First-principles data

formula, space group, functional, remark, ΔH_f [eV atom⁻¹]
Sc2YAl2N5, R3m, HSE06, -, -1.57
Ga2InP2Sb, Cm, LDA, -, -0.15
Zr2Bi, I4/mmm, r2SCAN+rVV10, doubtful: it includes the strain energy of another functional's geometry, -0.44
Al4InP5, I-4, PBEsol+D3, -, -0.51